Computed values

According to r2SCAN with HSE06 band edges, a tungsten vacancy (V_W) in scheelite WSrO4 (I4_1/a, No. 88) has a transition level above valence band (+2/+1) of 1.37 eV, a transition level below conduction band (+2/+1) of 4.67 eV, a transition level above valence band (-1/-3) of 3.60 eV and a transition level below conduction band (-1/-3) of 2.44 eV.
At the PBE0 level, hydrogen at an interstitial site next to a substitutional magnesium impurity at the hafnium site (H_i–Mg_Hf) in ferroelectric orthorhombic HfO2 (remark: the host may rearrange around Mg_Hf–H_i(+1)) shows a transition level above valence band (+1/-1) of 1.42 eV.
According to DFT-HSE06, an oxygen vacancy (V_O) in orthorhombic Na2UO9P2 (Pna2_1, No. 33) (site 4a: 0.22 0.53 0.25) (remark: further charges may be stable) has a transition level above valence band (+2/+1) of 0.62 eV, a transition level below conduction band (+2/+1) of 3.69 eV, a transition level above valence band (+1/0) of 3.16 eV and a transition level below conduction band (+1/0) of 1.15 eV.
At the r2SCAN+rVV10 with HSE06 band edges level, a substitutional tin impurity at the indium site (Sn_In) in orthorhombic ordered InAs0.75P0.25 (Pmm2, No. 25) (site 1a: 0 0 0) shows a transition level above valence band (+1/0) of 0.63 eV and a transition level below conduction band (+1/0) of 0.00 eV.
At the r2SCAN+rVV10 with HSE06 band edges level, a substitutional lithium impurity at the magnesium site (Li_Mg) in tetragonal Zn2CdMgSe4 (I-42m, No. 121) (remark: further charges may be stable) shows a transition level above valence band (0/-1) of 0.40 eV and a transition level below conduction band (0/-1) of 2.03 eV.
At the r2SCAN with HSE06 band edges level, a barium vacancy (V_Ba) in cubic MoZnBa2O6 (Fm-3m, No. 225) (remark: further charges may be stable) shows a transition level above valence band (+3/+2) of 0.89 eV, a transition level below conduction band (+3/+2) of 2.73 eV, a transition level above valence band (+2/-2) of 1.13 eV and a transition level below conduction band (+2/-2) of 2.50 eV.
At the DD-RSH-CAM level, an oxygen vacancy (V_O) in tetragonal PdB2O4 (I-42d, No. 122) (Wyckoff position 8d at (0.25, 0.25, 0.12)) (remark: further charges may be stable) shows a transition level above valence band (+2/+1) of 1.58 eV, a transition level below conduction band (+2/+1) of 3.26 eV, a transition level above valence band (+1/0) of 4.50 eV and a transition level below conduction band (+1/0) of 0.34 eV.
At the DFT-HSE06 level, a substitutional tin impurity at the indium site (Sn_In) in monoclinic In2Ba3P4 (C2/c, No. 15) (remark: further charges may be stable) shows a transition level above valence band (+1/-1) of 1.44 eV, a transition level below conduction band (+1/-1) of 0.38 eV, a transition level above valence band (-1/-2) of 1.58 eV and a transition level below conduction band (-1/-2) of 0.24 eV.
According to r2SCAN+rVV10 with HSE06 band edges, Li on Pb's site in β-PbO (Pbcm) (remark: further charges may be stable) has a transition level above valence band (0/-1) of 0.48 eV and a transition level below conduction band (0/-1) of 2.48 eV.
At the r2SCAN with HSE06 band edges level, interstitial P in RbNaZn2P2 (P-3m1) (remark: further charges may be stable) shows a transition level above valence band (0/-1) of 0.34 eV and a transition level below conduction band (0/-1) of 1.28 eV.
At the DFT-HSE06 level, fluorine at an interstitial site next to a substitutional beryllium impurity at the gallium site (F_i–Be_Ga) in wurtzite GaN (P6_3mc, No. 186) (remark: Be_Ga–F_i(+1) can rearrange into a lower defect; Be_Ga–F_i can rearrange into a lower defect) shows a transition level above valence band (+1/0) of 0.16 eV and a transition level below conduction band (+1/0) of 3.04 eV.
According to DD-RSH-CAM, a tellurium vacancy (V_Te) in trigonal Mg2Na14Te9 (P-3, No. 147) (site 1a: 0 0 0) (remark: further charges may be stable) has a transition level above valence band (+2/+1) of 2.29 eV, a transition level below conduction band (+2/+1) of 1.73 eV, a transition level above valence band (+1/0) of 2.84 eV and a transition level below conduction band (+1/0) of 1.19 eV.
At the r2SCAN+rVV10 with HSE06 band edges level, hydrogen at an interstitial site (H_i) in tetragonal BeCu2SiTe4 (I-42m, No. 121) shows a transition level above valence band (+1/-1) of 0.16 eV and a transition level below conduction band (+1/-1) of 0.66 eV.
According to PBE0, a substitutional aluminum impurity at the boron site next to a substitutional aluminum impurity at the boron site (Al_B–Al_B) in h-BN (remark: Al_B–Al_B(0) has rearranged away from the named sites; Al_B–Al_B(-1) has rearranged away from the named sites) has a transition level above valence band (0/-1) of 4.82 eV.
According to DFT-HSE06, interstitial Ga in InGa2Sb3 (Cc) (remark: further charges may be stable) has a transition level above valence band (+1/0) of 0.64 eV and a transition level below conduction band (+1/0) of 0.00 eV.
At the DFT-HSE06 level, hydrogen at an interstitial site next to a substitutional nitrogen impurity at the phosphorus site (H_i–N_P) in cubic GaP shows a transition level above valence band (+1/0) of 1.34 eV, a transition level below conduction band (+1/0) of 0.89 eV, a transition level above valence band (0/-1) of 1.82 eV and a transition level below conduction band (0/-1) of 0.41 eV.
At the r2SCAN with HSE06 band edges level, Zn vacancy in CdZnS2 (Pmc21) (remark: further charges may be stable) shows a transition level above valence band (-1/-2) of 1.15 eV and a transition level below conduction band (-1/-2) of 1.47 eV.
At the DD-RSH-CAM level, a substitutional fluorine impurity at the oxygen site (F_O) in monoclinic Y2O3 (C2/m, No. 12) (Wyckoff position 4i (0.03, 0, 0.66)) shows a transition level above valence band (+1/0) of 6.20 eV, a transition level below conduction band (+1/0) of 0.72 eV, a transition level above valence band (0/-1) of 6.36 eV and a transition level below conduction band (0/-1) of 0.56 eV.
According to DFT-r2SCAN, oxygen at an interstitial site next to a substitutional nitrogen impurity (O_i–N_Ge) in diamond-cubic Ge has a transition level above valence band (+1/0) of 0.01 eV and a transition level above valence band (0/-1) of 0.19 eV.
At the DFT-HSE06 level, a substitutional bromine impurity at the tellurium site (Br_Te) in orthorhombic Cs2Te2 (Pbam, No. 55) shows a transition level above valence band (+1/0) of 0.67 eV, a transition level below conduction band (+1/0) of 1.16 eV, a transition level above valence band (0/-1) of 0.81 eV and a transition level below conduction band (0/-1) of 1.02 eV.
According to r2SCAN with HSE06 band edges, a germanium self-interstitial (Ge_i) in monoclinic Al2Ge2O7 (C2/c, No. 15) (remark: further charges may be stable) has a transition level above valence band (+4/+2) of 1.46 eV, a transition level below conduction band (+4/+2) of 4.16 eV, a transition level above valence band (+2/0) of 3.63 eV and a transition level below conduction band (+2/0) of 1.99 eV.
According to DFT-HSE06, a substitutional vanadium impurity at the magnesium site in orthorhombic MgCu2SiSe2S2 (Fmm2, No. 42) has a transition level above valence band (+1/0) of 0.22 eV and a transition level below conduction band (+1/0) of 2.19 eV.
According to DFT-HSE06, a substitutional silicon impurity at the boron site (Si_B) in orthorhombic SrB2O4 (Pbcn, No. 60) has a transition level above valence band (+1/-1) of 4.52 eV and a transition level below conduction band (+1/-1) of 2.31 eV.
At the DD-RSH-CAM level, antisite indium on the barium sublattice (In_Ba) in monoclinic In2BaO4 (P2_1/m, No. 11) (remark: further charges may be stable) shows a transition level above valence band (+1/-1) of 3.53 eV and a transition level below conduction band (+1/-1) of 1.50 eV.
According to r2SCAN with HSE06 band edges, a hafnium vacancy (V_Hf) in orthorhombic Hf2N2S (Immm, No. 71) has a transition level above valence band (+2/-4) of 1.07 eV and a transition level below conduction band (+2/-4) of 2.13 eV.
At the r2SCAN+rVV10 with HSE06 band edges level, a selenium vacancy (V_Se) in orthorhombic HgCuSeBr (Pmma, No. 51) (remark: further charges may be stable) shows a transition level above valence band (0/-2) of 1.56 eV and a transition level below conduction band (0/-2) of 0.26 eV.
According to PBE0, a substitutional tantalum impurity at the hafnium site next to a substitutional gallium impurity at the hafnium site (Ta_Hf–Ga_Hf) in monoclinic ordered Hf0.5Zr0.5O2 (Pc, No. 7) (ordered alloy phase) (remark: some electrons of Ga_Hf–Ta_Hf(-4) may be the host's own; some electrons of Ga_Hf–Ta_Hf(-5) may be the host's own; Ga_Hf–Ta_Hf(-5) may not be converged; the host may rearrange around Ga_Hf–Ta_Hf(-5); the host may rearrange around Ga_Hf–Ta_Hf(-4)) has a transition level above valence band (-4/-5) of 5.86 eV.
At the DFT-HSE06 level, a substitutional chromium impurity at the titanium site (Cr_Ti) in tetragonal TiBa3S5 (I4/mcm, No. 140) shows a transition level above valence band (0/-1) of 1.03 eV, a transition level below conduction band (0/-1) of 1.18 eV, a transition level above valence band (-1/-2) of 2.06 eV and a transition level below conduction band (-1/-2) of 0.15 eV.
At the DD-RSH-CAM level, Cd vacancy in BeCdGe2P4 (I-4) (remark: further charges may be stable) shows a transition level above valence band (+2/+1) of 0.27 eV, a transition level below conduction band (+2/+1) of 1.48 eV, a transition level above valence band (+1/0) of 0.56 eV, a transition level below conduction band (+1/0) of 1.19 eV, a transition level above valence band (0/-2) of 0.68 eV and a transition level below conduction band (0/-2) of 1.07 eV.
At the r2SCAN+rVV10 with HSE06 band edges level, a substitutional barium impurity at the rubidium site (Ba_Rb) in monoclinic RbCs2Ge2Br7 (C2/m, No. 12) shows a transition level above valence band (+1/0) of 1.76 eV and a transition level below conduction band (+1/0) of 0.01 eV.
According to DFT-HSE06, a substitutional fluorine impurity at the tellurium site (F_Te) in tetragonal Al2CaTe4 (P4/nbm, No. 125) (remark: further charges may be stable) has a transition level above valence band (+1/-1) of 1.76 eV and a transition level below conduction band (+1/-1) of 0.22 eV.
According to DD-RSH-CAM, a phosphorus vacancy (V_P) in orthorhombic HgP2 (Pna2_1, No. 33) (site 4a: 0.01 0.73 0.15) (remark: further charges may be stable) has a transition level above valence band (+1/0) of 0.77 eV, a transition level below conduction band (+1/0) of 1.12 eV, a transition level above valence band (0/-1) of 0.86 eV and a transition level below conduction band (0/-1) of 1.03 eV.